DFT results

the gas-phase dissociative electron attachment e⁻ + Mo(O)Et → MoO⁻ + C2H5
functional: B2GP-PLYP-D3(BJ)//ωB97X-D3(BJ)
remark: not checked against measurements; a ground state's spin is unsure
Eth (thermochemical, 0 K): 1.69 eV

gas-phase ion-pair formation e⁻ + SnH2(NMe2)2 → SnH2(NMe2)⁺ + NMe2⁻ + e⁻
functional: ωB97M-V//ωB97X-D3(BJ)
remark: not checked against measurements
Eth (thermochemical, 0 K): 8.64 eV